With LAK, we obtain for cobalt monoaluminide [R$\bar{3}$m] ((0001) plane strained biaxially by +2%) a calculated band gap of 0.0 eV. Experimentally, unstrained CoAl (Pm-3m) has a band gap of 0 eV (metallic, no gap).

With optB86b-vdW, we obtain for manganese aluminum [Pm$\bar{3}$m] a density of states within about 0.2 eV of the Fermi level of 1.030 states/eV per atom, a mean Fermi velocity of 2.661 10⁵ m/s, a spin polarisation near the Fermi level of -82.46 % and a largest spin moment on one atom of 1.840 μB. In the lab, MnAl (τ, P4/mmm) shows an ordered moment of 1.94 μB (for Mn).

Calculations on GeSi$_{2}$O$_{6}$ [C222] ((001) plane strained biaxially by -0.75%) with DFT-PBEsol yield a volume of 15 Å³/atom.

With B3LYP, we obtain for Pb2FeNbO6 [Pmm2] (spins alternating (010) planes) a net moment of 0.0 μB/atom.

With SCAN, we obtain for Cr$_{2}$AgTe$_{4}$ [Fd$\bar{3}$m] a calculated band gap of 0.0 eV.

With DFT (LDA), we obtain for a free-standing 2D crystal of hafnium trisulphide (at the lattice parameters of TiS$_{3}$) a calculated smallest direct gap of 0.265 eV.

Calculations on ZrCuSiAs [P4/nmm] ((001) plane strained biaxially by +2%) with DFT-r2SCAN yield a strain normal to the (001) plane of -1.827 %.

Calculations on W$_{3}$Re$_{7}$ [P3m1] with DFT-r2SCAN yield a density of states within about 0.2 eV of the Fermi level of 0.869 states/eV per atom.

With rev-vdW-DF2, we obtain for CdSnCl$_{4}$ [C2/m] a mean electron mass of 0.65 m_e.

Calculations on Cs$_{2}$AgInBr$_{3}$Cl$_{3}$ [Cmcm] with DFT-PBEsol yield a volume of 31 Å³/atom.

With DFT-PBE, we obtain for Li$_{2}$TaNbO$_{6}$ [R3] (uniaxially strained by +1.6% along [0001], zero transverse strain) (remark: doubtful) a mean electron mass of 1.43 m_e.

Calculations on HfSnO$_{4}$ [Cmmm] with WC yield a volume of 13 Å³/atom.

Calculations on Ge$_{3}$HfSn$_{2}$S$_{9}$ [Cmmm] with DFT-r2SCAN (remark: doubtful) yield a density of states within about 0.4 eV of the Fermi level of 0.282 states/eV per atom.

Calculations on Lu$_{2}$LaAlO$_{6}$ [I4/m] with revPBE (remark: doubtful: it includes the strain energy of another functional's geometry) yield an energy of formation of -2.7 eV/atom.

With DFT-r2SCAN, we obtain for CuInSe2 [P-4m2] (+1% biaxial strain in the (001) plane) a lattice constant a of 4.168 Å, a lattice constant c of 5.700 Å, a density of 5.641 g/cm³, a mean distance to the nearest neighbour of 2.480 Å, a shortest distance from Se to its first shell of neighbours of 2.432 Å and a longest distance from Se to its first shell of neighbours of 2.625 Å. Measurements on unstrained CuInSe2 (tetragonal, I-42d) find a density of 5.78 g/cm³.

Calculations on Li$_{2}$NbPO$_{6}$ [R3] with DFT-r2SCAN yield a calculated smallest direct gap of 3.643 eV.

With PET-OMat-S (machine-learned potential), we obtain for Cr5Te8 [P-3m1] (+2% biaxial strain in the (0001) plane) a volume of 26 Å³/atom.

With DFT-PBE, we obtain for a free-standing 2D crystal of nickelous oxide (biaxial in-plane strain ε = +2%) (remark: without LO-TO splitting) a top optical phonon of 373 cm-1.

With DFT-PBE, we obtain for ZrPtS4 [C2/m] (remark: doubtful: it includes the strain energy of another functional's geometry) an energy of formation of -0.8 eV/atom.

With DFT-r2SCAN, we obtain for Co2ZrO4 [P41] a net moment of 0.0 μB/atom.

Calculations on Sr$_{2}$CrHfO$_{6}$ [Fm$\bar{3}$m] with r2SCAN+rVV10 yield a net moment of 0.2 μB/atom.

Calculations on AlB$_{2}$N$_{3}$ [Fmm2] (at p = 0.5 GPa) with rev-vdW-DF2 yield a mean electron mass of 0.49 m_e.

Calculations on MgSn5O6 [P4mm] with MACE-MPA-0+D3(BJ) (machine-learned potential) (remark: without LO-TO splitting) yield a top optical phonon of 621 cm-1.

With PET-OMAD-S (machine-learned potential), we obtain for PtNiSi$_{2}$ [Pmn2$_{1}$] ((010) plane strained biaxially by -3.6%) an energy relative to the unstrained cell of 24.07 meV/atom and a mean in-plane stress, positive in tension of -8.584 GPa.

With DFT-PBEsol, we obtain for Cu$_{2}$CdSnO$_{4}$ [C2/m] ((001) plane strained biaxially by +2%) an energy relative to the unstrained cell of 7.118 meV/atom and a mean in-plane stress, positive in tension of 4.337 GPa.

Calculations on PbGe$_{3}$ [P3m1] with DFT-PBE (remark: doubtful: it includes the strain energy of another functional's geometry) yield an energy of formation of 0.2 eV/atom.

With DFT-PBEsol, we obtain for La$_{3}$Ti$_{2}$AlO$_{9}$ [P4/mmm] ((100) plane strained biaxially by +2%) a volume of 12 Å³/atom.

Calculations on MnSbS$_{3}$ [R$\bar{3}$] ((0001) plane strained biaxially by -1.6%) with DFT-HSE06 yield a calculated band gap of 0.5 eV.

With DFT-PBE, we obtain for Sr$_{2}$TiNbO$_{6}$ [P4/mmm] ((001) plane strained biaxially by -1%) a lattice constant a of 3.964 Å, a lattice constant c of 8.059 Å, a density of 5.402 g/cm³, a mean distance to the nearest neighbour of 2.137 Å, a shortest distance from Sr to its first shell of neighbours of 2.732 Å and a longest distance from Sr to its first shell of neighbours of 2.923 Å.

With DFT-r2SCAN, we obtain for a free-standing 2D crystal of zirconium(II) chloride a mean distance to the nearest neighbour of 2.624 Å, a height between the outermost atoms of 3.827 Å, a lattice constant a of 3.324 Å, a lattice constant b of 6.212 Å and a mean distance from the Cl site to its 3 nearest neighbours of 2.643 Å.

Calculations on MnZnO$_{2}$ [P3m1] ((0001) plane strained biaxially by +1.5%) with DFT-PBEsol yield a volume of 13 Å³/atom.

Calculations on Fe$_{3}$AlH [Pm$\bar{3}$m] (uniaxial strain ε = -1.6% along [110]) with DFT (LDA) yield a density of states within about 0.2 eV of the Fermi level of 0.995 states/eV per atom, a spin polarisation near the Fermi level of -55.63 % and a largest spin moment on one atom of 1.970 μB.